Calculated properties

amorphous InGaZnO4 of low density (5.53 g/cm³), O atom (bonded to 2 In, 1 Ga and 1 Zn at 1.90 to 2.25 Å), defect-free, quenched sample 7 by HSE06 on r²SCAN geometries (remark: such values missed their lab check; a learned potential made the glass) → oxygen-17 quadrupolar coupling C_Q -2.92 MHz
silica (SiO2) (P3121, No. 152), α-quartz structure, uniaxial tension along [10-1-1], all other stress components relaxed by r²SCAN (remark: the indices depend on the axes' setting, which may be turned 180° about c from the usual one) → stored elastic energy at 1% elongation 0.5 meV per atom, stored elastic energy at 2.5% elongation 3.1 meV per atom, stored elastic energy at 3.8% elongation 6.9 meV per atom, stored elastic energy at 4.4% elongation 9.3 meV per atom, stored elastic energy at 4.7% elongation 10.5 meV per atom
Si(100)-(2×1), with one H on each dimer atom, then modified (added HF: 3.4 per nm²), recoil ejection of SiF3 from the surface, kick along the outward normal to the group SiF3 as a whole, which has 1 Si-Si bond to the surface and whose Si lies 1.08 Å below the highest atom, 1.18 nm² cell at 0 K by RPBE on r²SCAN geometries (remark: the same calculation in r2SCAN missed its lab check on differences between elements' cohesive energies) → energy cost of removing a neutral SiF3 group with both fragment and surface held rigid 2.79 eV
RuOF4* → RuOF3* + F* on Ru(0001) by optB88-vdW//rev-vdW-DF2 (remark: the same calculation in rev-vdW-DF2 missed its lab check) → transition-state energy relative to the adsorbed reactant 0.24 eV, TS energy vs. gas-phase reactant -4.45 eV
In-Ga-O in the amorphous phase (In:Ga at. ratio 1:1), O atom (bonded to 2 In and 1 Ga; to 3 In and 1 Ga without the defect; 2.84 Å from the defect) at an O vacancy (charge +2; the missing O was bonded to 1 In and 2 Ga; nearest metals In at 2.1 Å, Ga at 2.2 Å, Ga at 2.3 Å, Ga at 2.7 Å and Ga at 3.2 Å) by LAK on r²SCAN geometries (remark: such values missed their lab check; a learned potential made the glass; includes a lasting rearrangement of the glass) → oxygen-17 quadrupolar coupling C_Q 3.55 MHz
m-hafnium oxide, complex of a lanthanum-on-hafnium substitution and a hydrogen interstitial, charge +1, spin 1/2, about C1 symmetry, nucleus: O with 2 Hf at 2.05 to 2.10 Å, 1 O at 2.09 Å and 1 La at 2.34 Å, with the most spin by HSE06 → ¹⁷O isotropic hyperfine coupling constant -58.5 MHz, ¹⁷O dipolar hyperfine coupling T (A∥ = a_iso + 2T) -80.2 MHz, ¹⁷O NQCC -8.05 MHz, asymmetry parameter of the electric-field-gradient (EFG) tensor 0.32, N↑ − N↓ in the atom's Voronoi cell 0.483 electrons, s-orbital spin population in the atom's PAW sphere 0.010 electrons
clean (110) surface of molybdenum, reaction Ru(EtCp)2 → C14H17Ru* + H* (by C-H scission; Ru(EtCp)2 = bis(ethylcyclopentadienyl)ruthenium) at a full inhibitor layer of butylphosphonic acid (bound by BuPO3H2 → PC4H10O3* + ½ H2; 5.9 per nm²), less one molecule per cell,, 1.54 nm² supercell, gas pressure 10 Pa by transition-state theory on rev-vdW-DF2//r²SCAN+rVV10 (remark: not checked against measurements; a structure isn't fully relaxed; from a constrained structure, not a true saddle; the final products' energy is unknown; the reference layer relaxed to a lower form; with estimated vibrations) → log10 of the net rate per site in s⁻¹ at 150 °C, ignoring competing reactions -46.4, log10 of the net rate per site in s⁻¹ at 250 °C, ignoring competing reactions -37.8, log10 of the net rate per site in s⁻¹ at 350 °C, ignoring competing reactions -31.9